DFT results

Formula  Symmetry  Case  Method  Remark  Result
monoclinic HfO2  P21/c  Mg_Hf–Li_i pair, most favourable atomic arrangement for each defect charge  HSE  not checked against measurements  relaxation volume of the defect with charge -1, electron chemical potential at the VBM 1.7 Å3; ΔV_rel (q = -1, EF = EC) 1.7 Å3; slope of defect formation energy vs. (001) biaxial tensile strain, charge state -1, Fermi level at VBM -28 meV/%; dE_f/dε (uniaxial stress ∥ [100], tensile ε > 0, q = -1, EF = E_VBM) -58 meV/%
alpha-Al2O3  -  C_O–Zn_Al pair, most favourable atomic arrangement for each defect charge  DD-r2SCAN  not checked against measurements  relaxation volume of the defect with charge -1, electron chemical potential at the VBM 10.6 Å3; ΔV_rel (q = -1, EF = EC) 2.5 Å3
MgO  Fm-3m  N on O's site next to N on O's site, in its lowest form at each charge  HSE  not checked against measurements  relaxation volume of the defect with charge -1, electron chemical potential at the VBM 7.1 Å3; ΔV_rel (q = -1, EF = EC) -3.3 Å3
wurtzite GaN  P63mc  Ca_Ga–Mn_Ga pair, most favourable atomic arrangement for each defect charge  r²SCAN  not checked against measurements  relaxation volume ΔV_rel of the 0 charge state 9.8 Å3; slope of the defect formation energy versus biaxial strain in the (001) plane (tensile positive) for charge state 0 -258 meV/%; strain derivative of the defect formation energy for uniaxial stress along [100] (tensile strain positive), charge state 0, minimum over defect orientations -114 meV/%; rate of change of the formation energy with uniaxial-stress tensile strain along [100], q = 0, highest value over orientations -73 meV/%
hafnon (HfSiO4)  -  vanadium at the hafnium position, most favourable atomic arrangement for each defect charge  DD-r2SCAN  not checked against measurements  relaxation volume of the defect with charge -1, electron chemical potential at the VBM -2.1 Å3; ΔV_rel (q = -1, EF = EC) -6.0 Å3
4H-SiC  -  Al_Si–Si_C pair, most favourable atomic arrangement for each defect charge  DD-r2SCAN  the pair may not be bound; not checked against measurements  relaxation volume of the defect with charge -1, electron chemical potential at the VBM 18.7 Å3; ΔV_rel (q = -1, EF = EC) 18.3 Å3; slope of defect formation energy vs. (001) biaxial tensile strain, charge state -1, Fermi level at VBM -500 meV/%; dE_f/dε (uniaxial stress ∥ [100], tensile ε > 0, q = -1, EF = E_VBM) -200 meV/%
zinc-blende GaAs  F-43m  Be on Ga's site next to Te on As's site, in its lowest form at each charge  HSE  -  relaxation volume ΔV_rel of the 0 charge state -1.1 Å3; slope of the defect formation energy versus biaxial strain in the (001) plane (tensile positive) for charge state 0 6 meV/%; strain derivative of the defect formation energy for uniaxial stress along [110] (tensile strain positive), charge state 0, minimum over defect orientations 2 meV/%; rate of change of the formation energy with uniaxial-stress tensile strain along [110], q = 0, highest value over orientations 4 meV/%
c-Si  -  substitutional gold atom next to interstitial vanadium, most favourable atomic arrangement for each defect charge  DD-r2SCAN  -  relaxation volume of the defect with charge -1, electron chemical potential at the VBM 8.8 Å3; ΔV_rel (q = -1, EF = EC) 11.5 Å3; slope of defect formation energy vs. (001) biaxial tensile strain, charge state -1, Fermi level at VBM -69 meV/%; dE_f/dε for uniaxial stress ∥ [110] (ε > 0 in tension, q = -1, EF = E_VBM, min. over orientations) -58 meV/%; formation energy change per unit tensile strain under [110] uniaxial stress, highest value over orientations, q = -1, EF at the valence band maximum -7 meV/%